First-principles data

cubic Al3 V2 (P4<sub>1</sub>32), (001) surface, thickness t = 8.3 Å / r2SCAN meta-GGA / γ<sub>surf</sub> 1.81 J/m2
Co1 Rh2 Te4, thin film exposing the (001) face, approximately 12 Å thick, indexed in the unit cell of the ordered structure / HISS / magnetic moment per atom 0.21 Bohr magnetons per atom
Cd2Zn4S3Se3 (Pmm2) / DD-RSH-CAM / computed widest gap in the density of states around E<sub>F</sub> 2.619 eV / computed E<sub>LUMO</sub> − E<sub>HOMO</sub> 2.619 eV
tetragonal Au1 Ba1 Ni1 P1 (P4/nmm) / r2SCAN meta-GGA / atomic volume 21.7 A^3/atom
Y3Tl (R-3m), Sn substituting for Tl, under +0.75% of biaxial strain in the (111) plane, 1 in 9 / HSE06 hybrid DFT / substitution energy E<sub>sub</sub> -0.85 eV
tetragonal Sc2 Zn1 (I4/mmm), (100) surface, thickness t = 8.1 Å / DFT (PBEsol) / N(E) within ~0.2 eV of E<sub>F</sub> 1.260 states/eV per atom
CsCl-type PdIn / r2SCAN meta-GGA / N(E) within ~0.4 eV of E<sub>F</sub> 0.339 states/eV per atom
Cs2MoOCl5 (I4mm), (100) surface, 7.2 Å film / HSE06 hybrid DFT / computed E<sub>g</sub> 2.86 eV
rhombohedral S1 Se1 Sn1 Zn1 (R3m), isolated sheet, 1-layer-thick film / rev-vdW-DF2 / directionally averaged hole effective mass (harmonic mean) 1.976 mₑ
zinc blende aluminum arsenide (F-43m), neutral As<sub>i</sub>, 54-atom supercell, Al-rich conditions / DFT-LDA (remark: doubtful: it includes the strain energy of another functional's geometry) / formation energy E<sub>f</sub> 4.18 eV
rhombohedral Al4 As4 Cd1 Se1 (R3m), (11-20) surface, thickness t = 8.1 Å / LAK / computed minimum direct band gap 2.015 eV
hexagonal Cu1 K1 Te1 (P-6m2) / DFT-LDA / effective mass of electrons 0.09 mₑ